formula & space group & case & functional & remark & result \\
\hline
CsCaHF2 & P4/mmm & rubidium-on-cesium substitution, 1 out of 8 & DSH & - & theoretical largest spacing between adjacent energy levels near the Fermi level 7.492 eV; theoretical gap between the highest occupied and lowest unoccupied levels 7.492 eV \\
Ca2HfIr3 & P63/mmc & (10-10) surface, 9.8 Å film & HSE06 & doubtful: it includes the strain energy of another functional's geometry & surface energy γ 1.4 J/m2 \\
KRbReBr6 & F-43m & - & LDA & not the ground state & volume per atom 29 Å³ per atom \\
HfFeGe & I4/mmm & (001) surface, 19.7 Å film & PBEsol+DMFT & - & largest persistent d-electron local moment in the paramagnet 1.750 μB; largest instantaneous d-electron local moment 2.322 μB \\
RhTeCl & - & neutral rhodium vacancy in a sheet, supercell size: 36 atoms, reference: pure elements & HSE06 & - & formation energy E_f 2.6 eV \\
In2Ga4PAs5 & P3m1 & lead-on-indium substitution (next to 1 As and 3 P), with 25% lead & BEEF-vdW & doubtful & total magnetic moment per cell 0.441 μB; largest atomic spin magnetic moment 0.088 μB \\
USbSe & P4/nmm & (100) surface, 8.2 Å film & r²SCAN & doubtful: differences from other cells or methods may come from unequal k-meshes, smearings or other settings & largest atomic spin magnetic moment 2.535 μB \\
CuPd7Ag10 & P-1 & close pair & PBEsol & - & DOS near E_F (about ±0.4 eV) 0.415 states/eV per atom; defect pairing energy (negative when pairing is favourable) 0.049 eV \\